1. AlSrSiN3 (P21, #4), neutral aluminum-on-strontium antisite, 48-atom supercell, referenced to the pure elements: HSE06 hybrid DFT (remark: doubtful: it includes the strain energy of another functional's geometry) formation energy 2.3 eV
2. RhIr2Cr (Ama2, #40): r2SCAN-L density of states within about 0.2 eV of the Fermi level 0.844 states/eV per atom, spin polarisation near the Fermi level 40.13 %, largest spin moment on one atom 1.547 μB
3. (11-20) trigonal potassium hexahydridosilicate surface, 10.6 Å thin film: DFT (PBEsol) surface energy 0.4 J/m2
4. CrV3Zr2 (R-3m, #166), tantalum at the vanadium position, 1-in-12 replacement: r2SCAN+SOC density of states within about 0.4 eV of the Fermi level 1.326 states/eV per atom
5. Cd3Mg3Se5Te (P3m1, #156), phosphorus at the selenium position (site 5 of 5), 1-in-20 replacement: MS0 (remark: doubtful: it includes the strain energy of another functional's geometry) substitution energy 2.8 eV
6. Sn6Ge2Te3Se5 (I4/mmm, #139): PET-OMAD-S (machine-learned potential) (remark: doubtful: the cell and its end members may not have kept one structure) energy of mixing from Sn3GeTe4 and Sn3GeSe4 in the P4/mmm structure 13.79 meV/atom
7. (110) Rh5NbMg4 surface (P4/mmm, #123), 8.8 Å thin film: r2SCAN+D3(BJ) density of states within about 0.2 eV of the Fermi level 0.549 states/eV per atom
8. Ni3IrB2, (100) surface slab, t_film ≈ 11 Å, surface ∥ parent {111}_cubic: HSE06 hybrid DFT density of states within about 0.2 eV of the Fermi level 0.315 states/eV per atom